Calculated properties

Formula	Symmetry	System	Functional	Remark	Result
Zr2VB4	Immm	-	PBEsol	-	bulk modulus B 206 GPa
LaIr2	Fd-3m	-	optPBE-vdW	-	electronic density of states near the Fermi level (within about 0.2 eV) 0.576 states/eV per atom
Hf3MnO	Pm-3m	-	HSE06	-	frequency of the lowest Γ-point optical mode (negative values denote imaginary frequencies) 120.5 1/cm
Ti2RhSi2	P4/mbm	-	PBEsol	-	formation energy per atom -1.0 eV atom⁻¹
BeCdHgTe3	P3m1	-	rMGGAC	-	reciprocal of the direction-averaged inverse hole effective mass 0.316 m_0
Cd2AgAu5	I4/mmm	-	HSE06	-	calculated E_gap 0.0 eV
Mo3As2P	P-62c	-	rev-vdW-DF2	-	average volume per atom 16 Å^3/atom
LaRu2Ga2B	P4/mmm	-	PBEsol	-	electrical resistivity at 300 K 24 μΩ cm
HfTi3Si2C6	P3m1	-0.75% biaxial strain in the (0001) plane	PBEsol	-	calculated minimum direct band gap 0.771 eV
Sr2Mg2SiGe	Pmc21	-	r2SCAN	doubtful: the gap is so narrow that the bands may be inverted	reciprocal of the direction-averaged inverse hole effective mass 0.251 m_0
VWCuPt	Pmmm	-	BEEF-vdW	-	formation energy per atom 0.0 eV atom⁻¹
Hf2V2CN3	P4/mmm	-	PBEsol	-	crystal density 10.39 g/cm^3; mean nearest-neighbour distance 2.164 Å; a-axis lattice constant 4.329 Å; c lattice constant 4.374 Å; mean V-site bond distance (CN = 6) 2.172 Å
Ca2AuN	R3m	-	PET-MAD-S 1.6 (machine-learned potential)	without LO-TO splitting	highest-frequency Γ mode without LO–TO splitting 397 1/cm
CdZn3S4	P-4m2	-	r2SCAN	-	frequency of the lowest Γ-point optical mode (negative values denote imaginary frequencies) 55.61 1/cm; lattice thermal conductivity (κxx + κyy + κzz)/3 at room temperature 12.71 W/mK; lattice contribution to the thermal conductivity normal to the c axis at room temperature 14.11 W/mK; directionally averaged lattice thermal conductivity at room temperature without isotope scattering 13.51 W/mK
Zr2VTa	R-3m	-	HSE06	not the ground state; doubtful	formation energy per atom 0.0 eV atom⁻¹
Cu3Pt	Pmm2	-	EAM (force field)	doubtful: it relaxed to a cell whose proportions differ from the given one's by over 8%	average volume per atom 12 Å^3/atom